First-principles data

A (0001) slab of Fe2 Ru2 V3 (about 12 Å thick (on the ordered crystal's own axes), with Cu for the outermost Fe) was studied in DFT-r2SCAN (remark: doubtful), where its computed E<sub>g</sub> equals 0.0 eV.
Within N12, orthorhombic La1 Se2 in Immm is found to have an E<sub>form</sub> of -1.6 eV atom⁻¹.
Within PBEsol+D3(BJ), the (110) surface plane of tetragonal Au1 Sb2 Sn1 in I-42d (4.5 Å film) is found to have a density of states N(E) averaged over approximately E<sub>F</sub> ± 0.2 eV of 0.668 states/eV per atom.
Within r²SCAN-L, a neutral Te monovacancy (V<sub>Te</sub>) in tetragonal Al1 Be1 Ga1 Te4 in I-4 (35-atom cell, from the pure elements) (remark: doubtful: it includes the strain energy of another functional's geometry) is found to have an E<sub>form</sub> of 2.4 eV.